DFT results

Calculations on an In atom (bonded to 6 O at 2.07 to 2.37 Å) in amorphous-phase InGaZnO$_{4}$ (melt-quench model no. 4, without defects) with r2SCAN with semicore states (remark: such values missed their lab check, which had only other elements; a learned potential made the glass) yield an indium-115 quadrupolar coupling C_Q of -119 MHz.